* Ga7AlSe5S3 (space group P3m1): r2SCAN+rVV10 calculated largest spacing between adjacent energy levels near the Fermi level 1.525 eV, calculated ε(lowest unoccupied) − ε(highest occupied) 1.525 eV
* TaMoSe₄ (space group Pm), 2D sheet, 3L: HSE06+D3(BJ) calculated energy band gap 0.00 eV
* ZrIrSn (space group P-62c), Au substituting for Ir (10-fold site), 1 in 12: vdW-DF-cx (remark: doubtful: it includes the strain energy of another functional's geometry) energy of substitution 0.45 eV
* molybdenum(IV) oxide (space group Fm3̄m), (111) surface plane, film 8.5 angstroms in thickness: HSE06 largest atomic spin magnetic moment 1.423 Bohr magnetons
* Ba2CuN2 (space group I4/mmm): r²SCAN enthalpy of formation -0.46 eV atom⁻¹
* HfPdNi (space group I4mm): PET-OMat-S (machine-learned potential) B_0 154 GPa
* MgLaY (space group I4mm), (100) surface plane, film 5.6 angstroms in thickness: HSE06 near-Fermi-level density of states (DOS, window half-width ≈ 0.2 eV) 0.954 states/eV per atom
* Y₆Ni₃PtAg₆ (space group P6̄): r²SCAN theoretical density 7.779 g/cc, mean NN distance 2.831 angstrom, cell length a 7.261 angstrom, length of lattice vector c 7.256 angstrom, mean interatomic distance between platinum and its 9 nearest neighbouring atoms 2.891 angstrom, mean interatomic distance between nickel and its 9 nearest neighbouring atoms 2.839 angstrom
* Co₆Al₅Ge (space group Cmmm), Cu_Co center (14-fold site), 8.33% Cu substitution: r²SCAN cell length a 4.037 angstrom, lattice parameter b 12.09 angstrom, length of lattice vector c 5.697 angstrom, avg. dopant–NN distance (14 neighbors) 2.655 angstrom, change in average atomic volume 1.735 %
* TaSSe (space group R3m): LDA calculated energy band gap 0.00 eV; vs experiment: TaSSe (phase not stated): band gap = 0 eV (a metal, no gap)
* Hf3Ru2Pd, (101) film, about 12 Å thick ({310} on the underlying cubic axes), with Os for the outermost Ru: PBEsol+DMFT largest long-lived d-shell local moment in the paramagnetic state 0.071 Bohr magnetons, largest instantaneous d-shell magnetic moment 1.472 Bohr magnetons, effective mass enhancement 1.027
* LaY₂ScO₆ (space group Cm), (010) surface plane, film 3.7 angstroms in thickness: vdW-DF-C09 (remark: doubtful: it includes the strain energy of another functional's geometry) γ_surf 1.24 J/m^2